First-principles data

1. CuAlO(OH)2 (P21): r²SCAN+D4 net magnetic moment μ 0.00 μB per atom
2. Lu2BiSc(BO3)4(100) surface (P1, triclinic): r2SCAN surface energy σ 0.86 J/m^2
3. BaHfZr5Pb (Cmcm): r2SCAN G 24 GPa, Young's modulus 62 GPa
4. HfZr4N (C2/c), neutral N vacancy: r2SCAN vacancy-induced change in total magnetic moment 0.00 μB
5. Mg38HgS39(110) surface (P4, tetragonal): r2SCAN surface energy σ 0.57 J/m^2
6. Nb3Mo7 (C2/m, monoclinic): r2SCAN net magnetic moment μ 0.00 μB per atom
7. BeZnSn2As4(100) surface (I-4, tetragonal): r2SCAN surface energy σ 0.82 J/m^2
8. Ca5Zn7Mo6O30 (P1, triclinic): r2SCAN mass density 4.62 g/cm³, ΔE vs. competing phases 76 meV/atom, cohesive energy 5.21 eV per atom
9. Ti3AgAu2Al3 (Cmcm), (010) surface: r2SCAN surface energy σ 1.40 J/m^2
10. Pd4Pt4Bi (I4/mmm), (110) surface: r2SCAN surface energy σ 1.44 J/m^2
11. CaMgTeSe (P6_3mc, hexagonal): r²SCAN+rVV10 calculated band gap E_g 2.14 eV
12. MnGaO3 (Ibca, orthorhombic): HSE06 net magnetic moment μ 0.00 μB per atom
13. ScZr3C3 (C2/m, monoclinic), O at infinite dilution: r²SCAN+rVV10 solution energy of O on the C site -6.60 eV, heat of solution of oxygen on the carbon sublattice at the solubility limit 0.39 eV, relaxation volume of O on the C site -4.5 Å³
14. BaThSbS (R3m, rhombohedral): r²SCAN+rVV10 mass density 6.81 g/cm³, ΔE vs. competing phases 90 meV/atom, cohesive energy 5.29 eV per atom, N(E_F) 0.58 per eV per atom
15. SmBO3 (Pnma): HSE06 (remark: 4f levels left out) calculated minimum direct band gap 6.47 eV
16. Cs6Ag3Ta2SbTe12 (Fddd, orthorhombic): r²SCAN+rVV10 mass density 5.43 g/cm³, ΔE vs. competing phases 14 meV/atom, cohesive energy 3.38 eV per atom